When a single boron adatom on a bare TiN(100) surface is calculated with r²SCAN+rVV10, the nearest-neighbor N distance at the saddle point of the minimum-barrier hop is 1.64 Å, the Δz from the clean surface's topmost atom, at the saddle point of the hop with the lowest activation energy is 1.05 Å, the q_Bader(TS), lowest-barrier hop is 0.41 e and the absolute Hirshfeld spin moment of the adatom at the saddle point of the easiest hop is 0.00 Bohr magnetons.
We ran RPBE on a Co adatom on N-covered Co(0001) (θ = 0.25 ML) (remark: the added element's arrangement is assumed) and found that its d(ad–N), shortest, most stable site is 1.79 Å, its height above the topmost atom of the clean surface at the most stable adsorption site is 0.84 Å, its Bader partial charge at the energetically preferred site is 0.43 e and its size of the adatom's Hirshfeld spin moment at its lowest-energy binding site is 1.73 Bohr magnetons.
We ran r²SCAN+rVV10 on a single manganese adatom on a bare AlN(10-10) surface and found that its nearest-neighbor N distance at the saddle point of the minimum-barrier hop is 2.27 Å, its Δz from the clean surface's topmost atom, at the saddle point of the hop with the lowest activation energy is 1.55 Å, its q_Bader(TS), lowest-barrier hop is 0.43 e and its absolute Hirshfeld spin moment of the adatom at the saddle point of the easiest hop is 4.97 Bohr magnetons.
We ran r²SCAN+rVV10 on a single oxygen adatom on a bare GaN(10-10) surface and found that its d(ad–N), shortest, most stable site is 1.52 Å, its height above the topmost atom of the clean surface at the most stable adsorption site is 1.21 Å, its Bader partial charge at the energetically preferred site is -0.75 e and its size of the adatom's Hirshfeld spin moment at its lowest-energy binding site is 0.00 Bohr magnetons.
When an isolated Mn adatom on clean β-Si₃N₄(0001) is calculated with r²SCAN+rVV10 (remark: the surface is metastable, as it has a lower form), the d(ad–N), shortest, most stable site is 2.04 Å, the height above the topmost atom of the clean surface at the most stable adsorption site is 0.17 Å, the Bader partial charge at the energetically preferred site is 1.22 e and the size of the adatom's Hirshfeld spin moment at its lowest-energy binding site is 4.14 Bohr magnetons.